Formula, Case, Theory, Remark, Electronic energy of the quartet relative to the doublet [eV]
gaseous ZrH2⁻, "doublet, anion of: zirconium dihydride", PBE0-D3(BJ)//ωB97X-D3(BJ), -, 0.04
gaseous OsOF2⁺, "doublet, cation of: difluorooxoosmium", B2GP-PLYP-D3(BJ)//ωB97X-D3(BJ), -, 0.49
gaseous MoOCl(OEt)⁻, "doublet, anion of: chloro(ethoxo)oxomolybdenum", PBE0-D3(BJ)//ωB97X-D3(BJ), -, 0.14
gaseous Ir(NMe2)⁻, "doublet, anion of: (dimethylamido)iridium", B2GP-PLYP-D3(BJ)//ωB97X-D3(BJ), spin-contaminated, 0.19
gaseous Rh(OMe)⁻, "doublet, anion of: methoxorhodium", r2SCAN-D4//ωB97X-D3(BJ), a ground state's spin is unsure, 0.01
gaseous Ni(NMe2)2⁺, "doublet, cation of: bis(dimethylamido)nickel", r2SCAN-D4//ωB97X-D3(BJ), a ground state's spin is unsure, 0.19
gaseous ZrMe, name: methylzirconium, r2SCAN-D4//ωB97X-D3(BJ), a ground state's spin is unsure, -0.15
gaseous ZrEt, name: ethylzirconium, PBE0-D3(BJ)//ωB97X-D3(BJ), a ground state's spin is unsure, -0.11
gaseous Co(CO)(NO)⁺, "doublet, cation of: carbonyl(nitrosyl)cobalt", B2GP-PLYP-D3(BJ)//ωB97X-D3(BJ), -, 0.09
gaseous Ni(OH)(acac)⁺, "doublet, cation of: (acetylacetonato)(hydroxo)nickel", r2SCAN-D4//ωB97X-D3(BJ), a ground state's spin is unsure, 0.05
gaseous Ti(NEtMe)2⁻, "doublet, anion of: bis(ethylmethylamido)titanium", PBE0-D3(BJ)//ωB97X-D3(BJ), -, 0.16
gaseous RuCpH⁻, "doublet, anion of: (cyclopentadienyl)hydridoruthenium", r2SCAN-D4//ωB97X-D3(BJ), a ground state's spin is unsure, 0.04